InGaZnO₄ in the amorphous state, O atom (bonded to 1 In, 1 Ga and 1 Zn at 1.79 to 2.09 Å), defect-free, melt-quenched sample 1; r²SCAN (remark: such values missed their lab check; a learned potential made the glass); ¹⁷O QCC (C_Q): 4.95 MHz; EFG tensor asymmetry: 0.84